r²SCAN predicts that the (Cl_C–P_C) defect complex in 4H-silicon carbide (4H, 0 charge state, two C sites coordinated by 4 Si (1.88–1.90 Å) and by 4 Si (1.89 Å) respectively) (remark: such values missed their lab check; the frozen core may make Si's shifts 10 to 20% too large) has an initial-state Si 2p binding-energy shift from the perfect crystal (one atom 1.8 Å from the defect's centre) of -0.77 eV, an initial-state Si 2p binding-energy shift from the perfect crystal (one atom 2.6 Å from the defect's centre, the lower in value of 2 sorts there) of -0.51 eV, an initial-state Si 2p binding-energy shift from the perfect crystal (mean over 2 atoms 2.6 Å from the defect's centre, the higher in value of 2 sorts there) of 0.07 eV, an initial-state Si 2p binding-energy shift from the perfect crystal (mean over 2 atoms 3.3 Å from the defect's centre) of 0.96 eV and an initial-state Si 2p binding-energy shift from the perfect crystal (one atom 3.5 Å from the defect's centre) of 0.03 eV.